{"formula": "La3YAl8", "sg": "P-4m2", "xc": "LDA", "DOS within ~0.4 eV of EF [states/eV per atom]": 0.565}